DFT results

* SiO2 (I-42d): DFT-LDA relative total energy (C2221 phase taken as zero) -1.45 meV atom⁻¹